## In3SnS6 (P2_1/m)
r²SCAN+rVV10 results
volume: 21.6 Å³ per atom

## Bi6MgO4(AsO4)4 (P-1)
r²SCAN shifted to the HSE06 gap results
onset of direct absorption at 1 per μm: 4.84 eV
theoretical onset above band gap: 0.13 eV
onset of direct absorption at 10 per μm: 5.22 eV
direct absorption at 589 nm: 0.00 per μm
efficiency of an ideal solar cell 0.5 μm thick by direct absorption: 0.0 %

## MgCo6Ga6 (Immm)
r²SCAN results
nearest neighbours (Co–Co): 2.46 Å
nearest neighbours (Co–Ga): 2.48 Å
nearest neighbours (Mg–Ga): 2.83 Å

## RbIn2UBr6 (R3)
r²SCAN+U results
energy above hull: 44 meV/atom
density: 4.16 g/cm³

## Ca4Ti4O11 (Pm)
r²SCAN+U results
bulk over shear modulus: 1.99
longitudinal sound speed: 7.83 km/s
transverse sound speed: 4.30 km/s
mean sound speed: 4.79 km/s
Debye temperature: 625 K
minimum lattice thermal conductivity: 1.8 W/(m K)

## KSO3Cl (Pnma)
r²SCAN results
hole mass (along b): 4.1 m_e

## CaNbSbO6 (P-31c)
r²SCAN results
elastic constant (C11): 248 GPa
elastic constant (C12): 126 GPa
elastic constant (C13): 57.7 GPa
elastic constant (C33): 108 GPa
elastic constant (C44): 43.4 GPa
elastic constant (C15): 12.1 GPa

## Ca4RhCu3 (Pmm2)
r²SCAN results
mean Bader charge (Ca): 1.31 e
mean Bader charge (Rh): -1.74 e
mean Bader charge (Cu): -1.16 e

## TiICl2 (P-1)
r²SCAN+U+rVV10 results
mean spins with what they induce (Ti): 1 μB

## LaCuW2O8 (P-1)
r²SCAN results
gap slope with pressure: 3.0 meV/GPa
theoretical gap slope with log volume: -0.25 eV
theoretical least direct gap slope with log volume: -0.72 eV
hydrostatic bulk modulus: 84.8 GPa

## Rb2TaPd3S6 (Fmmm)
r²SCAN results
field gradient Vzz (Ta): -26.3 ×10²¹ V/m²
field gradient's asymmetry (Ta): 0.01
quadrupole coupling size (Ta): 2015 MHz
highest NQR line (Ta): 432 MHz

## Sc3HfAu4 (R-3m)
r²SCAN results
resistivity times mean free path along worst axis: 12.0 ×10⁻¹⁶ Ω m²

## Ba8MgIn2 (C2/m)
r²SCAN results
nearest neighbours (Ba–In): 3.53 Å
nearest neighbours (Ba–Mg): 3.76 Å

## La2Pd5Al3 (Ibam)
r²SCAN results
electrons per atom (filled shells, La 5d): 2.0
band centre from the Fermi level (filled shells, La 5d): -2.55 eV
electrons per atom (filled shells, La 4f): 0.2
band centre from the Fermi level (filled shells, La 4f): -2.07 eV
electrons per atom (filled shells, Pd 4d): 9.3
band centre from the Fermi level (filled shells, Pd 4d): -3.41 eV

## MoPd12Zn3 (P4/mmm)
r²SCAN results
unscreened plasma energy of free electrons: 3.43 eV
least unscreened plasma energy over polarisations: 2.13 eV
plasmonic quality −ε1/ε2 at 633 nm: 0.54
sunlight absorbed by an opaque piece: 32 %
daylight through a 10 nm film: 20 %
width of hyperbolic range: 0.00 eV

## Y4AgAl3 (P4/mmm)
r²SCAN results
colour CIELAB (L*): 81
colour CIELAB (a*): 1
colour CIELAB (b*): 3
colour CIELAB (C*): 3

## CaInGaBi (Pmmm)
r²SCAN+rVV10 results
remark: metallic, and in good metals electrons carry most of the heat
bulk over shear modulus: 2.48
longitudinal sound speed: 3.09 km/s
transverse sound speed: 1.58 km/s
mean sound speed: 1.77 km/s
Debye temperature: 179 K
minimum lattice thermal conductivity: 0.40 W/(m K)

## Ca2PtIn (P4/mmm)
r²SCAN results
permittivity at 633 nm (ε1): -12
permittivity at 633 nm (ε2): 6.9

## LaMg2InGa (I4mm)
r²SCAN results
mean Bader charge (La): 1.41 e
mean Bader charge (Mg): 1.39 e
mean Bader charge (In): -2.01 e
mean Bader charge (Ga): -2.18 e

## Pd8GaSn2 (Immm)
r²SCAN results
unscreened plasma energy of free electrons: 4.92 eV
least unscreened plasma energy over polarisations: 4.67 eV
plasmonic quality −ε1/ε2 at 633 nm: 0.42
sunlight absorbed by an opaque piece: 35 %
daylight through a 10 nm film: 26 %
width of hyperbolic range: 0.00 eV

## Ac2H2TeS (P-3m1)
r²SCAN results
energy of formation: -1.66 eV per atom

## Cu2HgGeTe2Se2 (C2)
HSE results
theoretical least direct gap: 0.43 eV
theoretical band gap with spin-orbit coupling: 0.31 eV
theoretical least direct gap with spin-orbit coupling: 0.31 eV

## Sc2Ga2Al (P4/mbm)
r²SCAN results
unscreened plasma energy of free electrons: 3.80 eV
least unscreened plasma energy over polarisations: 3.67 eV
lowest plasmon: 14.55 eV
plasmonic quality −ε1/ε2 at 633 nm: 0.11
sunlight absorbed by an opaque piece: 44 %
daylight through a 10 nm film: 26 %

## ZrTi2InB (P4/mmm)
r²SCAN results
interband ε2 (3 eV): 18
interband ε2 (5 eV): 13